Calculated properties

CaNiTi(PO₄)₃ (#161) by r2SCAN+U → magnetic moment per atom 0.1 μ_B/atom
TiMnCo₂Rh₂Al₂ (#115) by DFT-r2SCAN → magnetic moment per atom 0.6 μ_B/atom